Calculated properties

orthorhombic Mg-Ag-Cd compound Mg5Ag6Cd (space group Immm, #71) by PBEsol → calculated VBM–CBM gap 0.0 eV
trigonal indium selenide (In2Se) (space group P-3m1, #164) by WC (remark: doubtful: it includes the strain energy of another functional's geometry) → ΔE relative to Pnnm -75.00 meV atom⁻¹
CdZnTe2 (space group R3m) by PBEsol → lowest optical-branch frequency at the BZ center (negative for an imaginary mode) 33.76 1/cm
monoclinic Co-Ni compound Co4Ni3 (space group Cm, #8) by r²SCAN → net magnetic moment μ 1.3 μB/atom
BaLaAlO4 (space group I4mm) by MS-PBEl → electron effective mass m* 0.64 m0
hexagonal RuHf6TeSe (space group P-6, #174) by r²SCAN → atomic volume 20 Å³ per atom
rhombohedral iron tin lead oxide (FeSnPb2O6) (space group R3, #146) by r²SCAN+rVV10 → net magnetic moment μ 0.4 μB/atom
tetragonal Fe2AgSbTe4 (space group I-42m, #121) by PBEsol (remark: not the ground state) → lowest optical-branch frequency at the BZ center (negative for an imaginary mode) 40.45 1/cm
tetragonal GeSn2Zn3O6 (space group P4mm, #99), 3 GPa by r²SCAN+rVV10 → reciprocal of the direction-averaged inverse hole effective mass 0.846 m0
Pd5Ag2Cu2Sn3 (space group Imm2), +2.4% uniaxial strain along [001], other dimensions held by r²SCAN → density of states within about 0.4 eV of the Fermi energy 0.358 states/eV per atom, total energy per atom referenced to zero strain 3.473 meV atom⁻¹, uniaxial stress σ (positive in tension) 2.756 GPa
monoclinic C4H3N3 (space group Pc, #7), 3 GPa by HSE06+D3(BJ) → calculated smallest direct gap 5.510 eV
CaRhIn (space group Pnma) by vdW-DF-cx → formation energy from the elements -0.5 eV per atom
cubic magnesium zirconium carbide (MgZr3C) (space group Pm-3m, #221) by PBEsol → density of states within about 0.2 eV of the Fermi energy 0.565 states/eV per atom, G_VRH 86.66 GPa, polycrystalline Young's modulus (Hill) 211.7 GPa, C11 270.3 GPa, C12 55.03 GPa, C44 74.93 GPa
monoclinic Co-Ni-Cu-Al compound CoNiCu4Al4 (space group Cm, #8), 4.5 GPa by CHGNet 0.3.0 (machine-learned potential) → atomic volume 13 Å³ per atom
rhombohedral La-Pd-Cu-Zn compound LaPdCuZn (space group R3m, #160), biaxial ε_∥ = -0.5%, (0001) plane by PBEsol → calculated VBM–CBM gap 0.0 eV
wurtzite GaAs (space group P63mc), +1.8% shear strain between [0001] and [1-100] by v2-sregTM → reciprocal of the direction-averaged inverse hole effective mass 0.140 m0, optical transition energy (median) 3.900 eV; vs experiment: unstrained GaAs (zincblende, F-43m): hole mass = 0.47 m_e (300 K)